Computed values

orthorhombic Er3Cu4Si4 (Immm, no. 71) / r2SCAN / ω_p (E ∥ a): 4.0 eV / plasma energy ħω_p in the b direction: 3.1 eV / plasma energy along the c axis: 2.5 eV
cubic Er3Ni6Al2 (Im-3m, no. 229) / r2SCAN / unscreened plasma energy ħω_pl: 2.3 eV / Fermi velocity v_F (rms): 0.25 ×10⁶ m/s / total density of states at E_F (spin up + spin down): 0.52 per eV per atom / electron-phonon interaction constant λ_el-ph: 0.32 / transport EPC parameter: 0.29 / median phonon energy weighted by α_tr²F(ω)/ω: 18 meV
trigonal ZrAl4C4 (P-3m1, no. 164) / r2SCAN / unscreened plasma energy ħω_pl: 1.8 eV / Fermi velocity v_F (rms): 0.36 ×10⁶ m/s / electron–phonon coupling-weighted log-average phonon energy ħω_log: 37 meV / coupling-weighted RMS phonon energy: 49 meV / λ⟨ω²⟩: 540 meV² / phonon energy at which the cumulative electron-phonon coupling λ(ω) reaches half its total: 44 meV
Y3GaN (Pm-3m) / r2SCAN / unscreened plasma energy ħω_pl: 3.2 eV / Fermi velocity v_F (rms): 0.48 ×10⁶ m/s / total density of states at E_F (spin up + spin down): 0.37 per eV per atom / electron-phonon interaction constant λ_el-ph: 0.24 / transport EPC parameter: 0.26 / median phonon energy weighted by α_tr²F(ω)/ω: 18 meV
orthorhombic Sc4GeTe3 (Cmmm, no. 65) / PBEsol+SOC / ω_p (E ∥ a): 3.2 eV / plasma energy ħω_p in the b direction: 3.3 eV / plasma energy along the c axis: 3.7 eV
orthorhombic TaNbPt2 (Cmmm, no. 65) / PBEsol+SOC / unscreened plasma energy ħω_pl: 6.3 eV / Fermi velocity v_F (rms): 0.65 ×10⁶ m/s / electron–phonon coupling-weighted log-average phonon energy ħω_log: 16 meV / coupling-weighted RMS phonon energy: 18 meV / λ⟨ω²⟩: 110 meV² / phonon energy at which the cumulative electron-phonon coupling λ(ω) reaches half its total: 16 meV
GeP3 (R-3m) / r2SCAN / ω_p (E ∥ a): 3.9 eV / plasma energy along the c axis: 5.2 eV
C15 TaV2 (Fd-3m, no. 227) / r2SCAN / unscreened plasma energy ħω_pl: 3.2 eV / Fermi velocity v_F (rms): 0.16 ×10⁶ m/s / electron–phonon coupling-weighted log-average phonon energy ħω_log: 17 meV / coupling-weighted RMS phonon energy: 22 meV / λ⟨ω²⟩: 550 meV² / phonon energy at which the cumulative electron-phonon coupling λ(ω) reaches half its total: 21 meV
tetragonal Li2AgSn2 (I41/amd, no. 141) / r2SCAN / unscreened plasma energy ħω_pl: 4.5 eV / Fermi velocity v_F (rms): 0.84 ×10⁶ m/s / total density of states at E_F (spin up + spin down): 0.23 per eV per atom / electron-phonon interaction constant λ_el-ph: 0.30 / transport EPC parameter: 0.29 / median phonon energy weighted by α_tr²F(ω)/ω: 16 meV
hexagonal MgRhB (P6222, no. 180) / r2SCAN / unscreened plasma energy ħω_pl: 2.1 eV / Fermi velocity v_F (rms): 0.30 ×10⁶ m/s / total density of states at E_F (spin up + spin down): 0.23 per eV per atom / electron-phonon interaction constant λ_el-ph: 0.58 / transport EPC parameter: 0.54 / median phonon energy weighted by α_tr²F(ω)/ω: 17 meV
Y2Ga3Si (Pmm2) / r2SCAN / ω_p (E ∥ a): 3.7 eV / plasma energy ħω_p in the b direction: 4.5 eV / plasma energy along the c axis: 4.1 eV
Ti4VRh3 (I4/mmm) / r2SCAN / ω_p (E ∥ a): 2.7 eV / plasma energy along the c axis: 1.9 eV